| compound | symmetry | case | functional | result |
|---|---|---|---|---|
| CaAl12O19 | P63mc | - | r²SCAN | maximum phonon frequency 923 cm^-1; ω_LO,max at Γ 923 cm^-1; DOS-weighted average phonon frequency ω_av 484 cm^-1; Debye temperature from the mean lattice vibrational frequency 928 K; largest phonon band gap 17 cm^-1; zero-point energy correction 90.0 meV per atom |
| KYb3F10 | Fm-3m | at 600 K | r²SCAN | frequency at 50% cumulative lattice thermal conductivity 49 cm^-1; frequency at 90% cumulative lattice thermal conductivity 127 cm^-1 |